Simulation summary

Calculations on the (10-1) surface of NH4V(NH3)O(PO4) (P21) (ending in HO over N) with r2SCAN+U+rVV10 yield a filled surface states above valence top of 0.25 eV and a tensile surface stress averaged over directions of 0.4 N/m.